DFT results

compound  symmetry  system  functional  remark  substitution energy E_sub [eV]
L12 TaIr₃  #221  scandium incorporated on the tantalum sublattice, 1 in 8  vdW-DF  doubtful: it includes the strain energy of another functional's geometry  -0.41
YRu₂Ga₂C  #123  iron incorporated on the ruthenium sublattice, 1 in 8  PET-OMat-S (machine-learned potential)  -  0.29
tungsten diarsenide  #12  iron incorporated on the tungsten sublattice, 1 in 12  HSE06  -  1.39
MgCd₃SeTe₃  #38  chlorine incorporated on the selenium sublattice, 1 in 4  r2SCAN  doubtful  0.67
C15 Mg₂Th  -  lanthanum incorporated on the thorium sublattice, 1 in 8  MACE-MPA-0 (machine-learned potential)  -  -0.33
osbornite (titanium mononitride)  -  chromium incorporated on the titanium sublattice, 1 in 16  HSE06  -  2.38
Cu3Au-type NbIr₃  -  bismuth incorporated on the iridium sublattice, 1 in 24  r2SCAN  -  3.50
carborundum  #5  gallium incorporated on the silicon sublattice (site 2 of 3), 1 in 15  MACE-MPA-0 (machine-learned potential)  doubtful: it relaxed to a cell whose proportions differ from the given one's by over 8%  0.29
Ag₃SiF₇  #8  antimony incorporated on the silicon sublattice, 1 in 4  optPBE-vdW  doubtful: it includes the strain energy of another functional's geometry  4.90
Sc₂PAs  #123  antimony incorporated on the arsenic sublattice, 1 in 8  r2SCAN-L  doubtful: it includes the strain energy of another functional's geometry  1.46
K₂Te₅  #12  bromine incorporated on the tellurium sublattice (4-fold site), 1 in 20  MS0  doubtful: it includes the strain energy of another functional's geometry  0.35
NbCoAl5  P4/mmm  Fe substituting for Co, 1 in 4  HSE06  -  1.16
Heusler NbCo2Al  Fm-3m  Sb substituting for Nb, 1 in 8  TM  doubtful: it includes the strain energy of another functional's geometry  1.09
Ba2LaTaO6  R-3  Zr substituting for La, 1 in 4  HSE06  doubtful: it includes the strain energy of another functional's geometry  1.15
Sn₃Ge₂  #22  antimony incorporated on the tin sublattice (site 2 of 3), 1 in 18  r2SCAN  -  0.52
cubic perovskite strontium titanium oxide  -  bismuth incorporated on the strontium sublattice, 1 in 8  rSCAN  doubtful: it includes the strain energy of another functional's geometry  6.29